Relaxed structures from a DFT study of an O vacancy near the interface of amorphous La2O3 on amorphous SiO2

They can include metastable forms and reference structures, such as a clean host or a free molecule. Learned potentials proposed many of the starting structures, and made any amorphous part.

A periodic cell (La72O247Si70), relaxed in HSE06:
389
Lattice="11 11 0 -11 11 0 0 0 26.0342" pbc="T T T"
Si 1.357 14.919 0.036
Si 1.338 3.831 0.094
La 4.857 10.438 0.078
La -6.07 10.453 0.099
O -5.29 8.126 0.238
O 0.963 8.122 0.32
O 5.634 8.092 0.275
O 0.961 19.228 0.311
La 1.322 11.895 0.44
La -9.679 11.827 0.501
O 7.384 10.759 0.567
O -3.584 10.858 0.608
La -2.333 2.955 0.789
O 9.945 11.393 0.84
La -2.258 14.043 0.807
O 0.115 14.274 0.841
O 2.715 14.378 0.815
O 0.081 3.218 0.907
O 2.704 3.311 0.875
La -0.698 6.401 0.89
O -1.024 11.427 0.859
La -0.66 17.493 0.914
O 2.966 10.449 1.071
O -7.96 10.467 1.114
La 2.793 6.919 1.353
La 2.814 18.132 1.398
O -4.865 14.292 1.561
O 6.008 14.305 1.586
O -2.238 4.91 2.171
O -2.156 15.976 2.243
O -5.58 10.583 2.449
O 5.322 10.62 2.443
O -1.508 8.101 2.512
La -3.686 8.986 2.465
La 7.194 9.032 2.502
O 0.892 6.036 2.579
O 0.942 17.217 2.572
O -1.542 19.305 2.555
La -4.529 5.34 2.837
La -4.492 16.354 2.782
O 4.135 5.674 2.905
O 1.307 11.972 2.878
O 8.487 12.995 2.857
O -2.331 13.092 2.905
O 4.105 16.783 2.927
O -9.728 11.849 2.976
O 2.745 8.197 3.333
La 10.013 11.024 3.296
La -0.874 11.122 3.333
La 2.688 14.961 3.269
La 2.795 3.791 3.357
O -8.219 8.372 3.388
La 3.013 10.5 3.435
La -4.574 12.533 3.42
La 6.23 12.591 3.442
La -7.799 10.652 3.484
O -4.623 7.519 4.009
O 6.365 7.504 4.026
La -1.295 3.895 4.142
O -6.864 13.16 4.11
La 0.22 7.537 4.163
La 0.082 18.56 4.242
O -2.998 10.238 4.307
O 3.868 13.329 4.252
La -1.448 14.886 4.33
O 7.861 10.257 4.384
O 6.888 15.071 4.587
O -4.026 15.156 4.557
O 0.546 9.806 4.706
O 1.029 3.627 4.837
O 0.973 14.796 4.825
La 4.019 7.09 4.935
O -0.91 1.673 5.006
La -7.033 7.183 4.959
O 0.132 20.78 4.981
O -0.738 12.628 5.127
O 3.591 4.881 5.583
O -0.971 5.719 5.58
La 1.484 12.683 5.643
O 3.537 16 5.642
O -4.454 12.528 5.702
O -1.067 16.855 5.659
La 1.204 1.486 5.766
O 6.225 12.42 5.759
O 3.069 10.748 5.915
La -3.693 8.552 6.045
O -8.086 10.701 5.999
O 1.802 7.327 6.061
La 7.356 8.537 6.092
O 1.733 18.383 6.059
La -5.624 14.453 6.166
La 5.259 14.515 6.204
La 8.394 11.987 6.383
La -2.408 11.944 6.573
La 1.43 5.096 6.734
O -5.833 8.206 6.844
O 5.211 8.172 6.833
La 1.415 16.186 6.779
La 1.373 9.472 6.968
La 1.258 20.43 7.068
O -2.22 14.132 7.536
O -2.335 2.988 7.597
O -3.722 10.286 7.598
O 7.342 10.336 7.622
O -0.581 10.605 7.634
La 4.836 10.645 7.596
O 1.511 2.748 7.686
La -2.266 5.465 7.698
O 1.461 13.799 7.709
O -2.504 7.715 7.801
La -6.194 10.501 7.771
O 10.552 11.233 7.783
La -2.233 16.638 7.786
O -2.242 18.935 7.849
O -4.724 15.92 8.044
O -4.794 4.889 8.066
O -6.005 13.021 8.254
O 4.943 13.032 8.295
O -0.138 5.113 8.519
O 2.771 10.166 8.648
O -0.101 16.32 8.628
O -8.226 9.78 8.68
O 2.874 5.401 8.847
O 2.895 16.465 8.85
La 4.83 6.771 8.99
La -0.448 2.651 9.105
La -6.143 6.816 9.053
La -1.872 9.513 9.139
La 9.225 9.848 9.173
La -3.982 13.921 9.207
La -0.459 13.978 9.248
La 6.979 13.913 9.277
La -7.851 13.969 9.349
La 3.142 14.029 9.385
O 5.123 9.137 9.801
O -5.791 9.153 9.798
O -2.105 12.403 9.936
O -2.501 4.521 10.094
O 8.833 12.323 10.084
O -2.415 15.484 10.122
La 0.946 5.991 10.369
O -0.291 8.171 10.452
La 1.19 17.172 10.453
O 0.128 19.597 10.519
O 1.072 3.615 10.692
La 3.05 10.051 10.835
O -8.405 12.203 10.847
O 1.159 14.766 10.753
La -8.223 9.805 10.904
O 2.695 12.357 10.963
O 6.102 6.514 11.066
O -4.888 6.613 11.126
O 3.197 18.317 11.146
O -2.565 9.842 11.429
O 8.444 9.791 11.413
O -4.505 13.326 11.502
O -6.853 14.76 11.515
O 6.503 13.474 11.59
O 4.153 14.877 11.556
La 6.323 8.769 11.673
La -4.666 8.876 11.726
La -2.977 5.34 12.083
La -2.431 12.143 12.126
La -2.991 16.334 12.097
La 8.444 12.127 12.257
O 5.043 10.683 12.37
Si -5.625 14.099 12.363
Si 5.371 14.242 12.437
La 1.946 2.552 12.518
O -6.265 10.476 12.474
La -0.752 8.685 12.613
La 1.997 13.691 12.611
O -0.318 17.3 12.644
La -0.759 19.765 12.637
O -0.334 6.181 12.652
La 4.257 17.145 12.803
La 4.256 5.961 12.852
O 1.531 9.746 12.924
O 0.016 12.529 12.938
O -0.014 1.438 13.029
O -9.494 9.707 13.09
O -4.98 15.369 13.126
O -2.183 3.364 13.236
O 1.968 5 13.228
O -2.187 14.374 13.221
O 5.998 15.506 13.208
O 1.961 16.116 13.232
O -2.81 7.578 13.372
O -6.402 13.04 13.363
O 4.613 13.155 13.431
O -2.825 18.564 13.351
Si -6.323 11.446 13.734
Si 4.8 11.543 13.689
Si 0.583 5.572 13.839
Si 0.569 16.66 13.841
O 5.683 7.568 13.888
O -5.305 7.713 13.923
O -1.453 10.708 13.918
O 9.456 10.683 14.009
Si -0.375 11.811 14.35
Si -0.447 0.77 14.448
Si 2.054 10.195 14.367
O 3.376 11.151 14.353
Si -9.001 10.204 14.529
O -7.737 11.236 14.508
Si -3.85 7.743 14.612
Si 7.129 7.703 14.589
O -4.973 11.284 14.644
O -0.253 15.495 14.633
Si -1.562 3.482 14.709
O -0.235 4.437 14.679
O 6.112 11.403 14.663
Si -1.547 14.491 14.686
O 0.94 6.785 14.918
O 0.927 17.836 14.958
O 0.921 11.136 15.095
O 2.47 8.882 15.242
O -10.193 11.071 15.242
O -1.031 13.044 15.238
O -1.113 2.024 15.293
O 7.289 9.139 15.341
O 3.52 6.35 15.407
O -8.507 8.902 15.376
O -3.61 9.156 15.391
O 3.516 17.374 15.441
O -2.717 4.116 15.678
O -3.561 6.607 15.738
Si 2.22 7.368 15.705
O -2.699 15.093 15.685
O -3.53 17.59 15.726
Si 2.213 18.373 15.769
Si -4.295 10.51 15.903
Si 6.702 10.521 15.899
O -5.331 15.787 16.173
O 5.657 15.791 16.206
Si -3.74 5.149 16.38
Si -3.727 16.135 16.375
Si 4.249 5.426 16.587
O -3.193 11.443 16.639
Si 4.245 16.442 16.614
O 7.829 11.347 16.72
O 5.453 10.24 16.89
O 3.145 4.302 16.961
O -5.485 10.198 16.95
O 3.133 15.323 16.982
O 2.104 7.387 17.322
O 2.084 18.349 17.383
O 1.012 2.858 17.737
O 0.978 13.913 17.735
O 4.484 6.433 17.83
O 4.486 17.44 17.864
O -3.368 5.152 17.971
Si 8.315 12.136 18.038
Si -2.7 12.157 17.995
O -3.381 16.149 17.971
O -1.076 1.313 18.129
O -1.094 12.35 18.085
Si 2.414 3.523 18.176
O -3.422 13.59 18.198
O 7.61 13.585 18.169
Si 2.391 14.544 18.188
Si 3.336 7.445 18.386
Si 5.199 9.887 18.436
Si 3.335 18.446 18.423
O 3.929 8.917 18.541
Si -5.793 9.87 18.491
O -7.087 8.926 18.559
O -7.552 13.375 18.629
O 3.403 13.369 18.621
Si -0.21 2.531 18.757
Si -0.235 13.551 18.75
O -1.194 3.817 18.892
Si -2.813 3.93 18.877
O -1.228 14.824 18.933
Si -2.847 14.936 18.902
O 6.545 9.176 19.034
O -4.49 9.137 19.156
O -6.138 11.236 19.285
O 4.847 11.238 19.254
O -3.115 11.312 19.291
O 1.989 4.522 19.386
O 7.878 11.365 19.379
O 1.981 15.531 19.414
O 2.857 6.931 19.812
Si -7.209 12.316 19.796
Si 3.776 12.31 19.779
O 2.869 17.94 19.855
Si -3.377 9.93 20.035
Si 7.618 9.919 20.003
O 0.394 2.169 20.225
O 9.064 9.213 20.22
O 0.38 13.152 20.203
O -1.941 9.214 20.274
O -8.545 11.545 20.271
O 2.449 11.536 20.278
O -3.308 4.043 20.41
O -3.364 15.061 20.428
Si 2.517 5.532 20.528
Si 2.525 16.535 20.554
O -6.59 13.182 21.018
O 4.42 13.182 20.985
O 3.847 4.831 21.109
Si -9.871 12.005 21.092
Si 1.119 12.007 21.088
O 3.867 15.834 21.101
O 0.347 8.212 21.206
O 0.064 10.803 21.203
O 0.334 19.204 21.197
O 0.076 21.796 21.163
Si -0.725 9.409 21.348
Si -0.729 20.414 21.307
O 6.833 10.104 21.392
O -4.103 10.254 21.433
O 1.493 5.936 21.724
O 1.511 16.945 21.757
Si -6.603 14.541 21.888
Si 4.43 14.537 21.856
Si -3.507 3.834 21.991
Si -3.546 14.821 22.009
Si 1.354 7.484 22.247
O -8.132 8.131 22.227
O 2.876 8.093 22.229
Si 1.354 18.504 22.245
O 5.913 14.87 22.343
O -5.121 14.875 22.385
O -9.335 12.526 22.53
O 1.655 12.561 22.513
O -2.996 13.367 22.506
O 8.048 13.4 22.531
O -1.451 20.429 22.739
O -2.842 5.047 22.808
O -1.42 9.382 22.793
O -2.843 15.995 22.843
Si -4.668 10.121 22.905
Si 6.314 10.088 22.885
O -6.222 9.713 23.048
O 4.761 9.695 23.087
O -7.497 14.321 23.221
O 3.551 14.321 23.197
Si -7.117 8.411 23.433
Si 3.875 8.378 23.446
O 6.396 11.556 23.548
O 0.847 7.76 23.75
O -3.818 9.022 23.723
O 7.18 9.034 23.744
O -4.596 11.55 23.66
O 0.843 18.805 23.743
O -6.1 7.223 23.803
O 4.903 7.198 23.811
Si -8.525 13.159 23.793
Si 2.477 13.203 23.76
Si -3.429 12.674 23.919
Si 7.552 12.659 23.898
Si -2.237 19.712 23.926
Si -2.243 8.708 23.978
O -1.987 18.139 23.974
O -2.012 7.133 24.112
Si -2.713 5.673 24.293
Si -2.681 16.702 24.287
O -2.174 11.899 24.609
O 8.784 11.864 24.606
O 1.385 14.027 24.645
O 1.362 2.917 24.716
O -10.028 10.374 24.744
O -7.944 8.728 24.803
O 3.045 8.688 24.813
O 0.938 10.314 24.782
O -7.598 12.319 24.813
O 3.355 12.331 24.795
Si 1.353 19.86 24.928
O -4.173 5.945 24.984
Si 1.342 8.806 24.959
O -3.998 13.74 24.952
O 6.944 13.683 24.954
O -4.111 17.018 25.01
O -1.839 4.856 25.323
Si 5.511 6.833 25.296
Si -5.495 6.854 25.289
O -1.839 9.344 25.4
O 9.203 9.308 25.356
O -1.789 15.946 25.35
La 4.848 14.547 25.728
La -6.13 14.464 25.758
O 1.346 5.4 25.93
Si 8.823 10.809 25.889
Si -2.154 10.867 25.909
O 1.35 16.496 25.938
O 4.547 5.737 25.98
O 4.507 16.823 26.015
